Formula, Space group, Theory, Density ρ [g/cm3], Signed distance to the hull of all other phases (positive above) [meV per atom], Atomisation energy per atom [eV per atom]
InAlAs2, "P-4m2, no. 115", r2SCAN, 4.74, 20, 3.42